First-principles data

| Crystal | Symmetry | Case | Functional | N(E) within ~0.4 eV of EF [states/eV per atom] |
|---|---|---|---|---|
| MoCoNi2 | I4/mmm, #139 | neutral hydrogen interstitial (H_i), 36-atom cell | hybrid DFT (HSE06) | 0.535 |
| Sc4Au3Sn | R-3m, #166 | germanium substitutional on tin (Ge_Sn), 1 in 4 | MS-B86bl | 0.658 |
| La2Ni3Pd2Au2 | Fmm2 | - | hybrid DFT (HSE06) | 0.325 |
| Sr2Pd4SnSb3 | P-4m2, #115 | - | r2SCAN+D3(BJ)-ATM | 0.452 |